Computed values

With HSE06 + Boltzmann transport with a constant mean free path, we obtain for BaZn2Si2 (I4/mmm) (r2SCAN structure) (remark: the same calculation in r2SCAN missed its lab check; a component's sign depends on the scattering that is assumed) an ordinary R$_H$ at 295 K (H ∥ a, low-field limit, negative if electron-like) of 7.76 ×10⁻¹⁰ m³/C, a normal Hall coefficient at 295 K in a weak magnetic field parallel to c (negative for n-type conduction) of 4.04 ×10⁻¹⁰ m³/C and a 295 K ordinary Hall coeff. (low field, avg. over directions, − for electrons, + for holes) of 6.52 ×10⁻¹⁰ m³/C.
With LAK on r2SCAN geometries, we obtain for a Zn atom (neighbours O at 1.88, 1.90, 1.94 and 2.22 Å; H at 1.85 Å; nearest metal Zn at 2.88 Å; 1.85 Å from the defect) at interstitial H (charge 0; as H on metal; nearest metals Zn at 1.8 Å, Zn at 1.8 Å, In at 3.6 Å, In at 3.6 Å and Zn at 3.6 Å) in amorphous In-Zn oxide (In:Zn = 1:1) (remark: a learned potential made the glass; this form is never the stable one in HSE06) an integrated s spin density within the atom's PAW sphere of -0.010 electrons, an on-site p spin magnetisation within the PAW radius of 0.000 electrons and a local d spin magnetization in the PAW sphere of 0.065 electrons.
Calculations on TaI$_4$ on Al-terminated Al$_3$Ta(110) with rev-vdW-DF2 yield a shortest Ta(adsorbate)–Ta(surface) bond length of 2.70 Å, a d$_{min}$(Ta–Al), adsorbate Ta to surface Al of 2.93 Å, a d$_{min}$(I–Al), adsorbate I to surface Al of 2.73 Å and a length of the longest Ta-I bond within the adsorbed species of 2.96 Å.
Calculations on adsorbed CH on Al$_3$Sc(111) (mixed Al/Sc termination, N precoverage 13.8 nm⁻²) (periodic surface cell of 1.16 square nanometres) with rev-vdW-DF2 (remark: this method missed its lab check on clean surfaces; the surface itself rearranges; the layer rearranges into a higher form than its reference, and a lower one may exist; an adsorbed state may be short-lived; the layer has a lower arrangement that the search missed; the layer is metastable) yield a formation energy (reference species: CH$_4$(g), H$_2$(g)) of 0.86 eV and an adsorption energy relative to that on the clean surface (positive = destabilized) of -0.44 eV.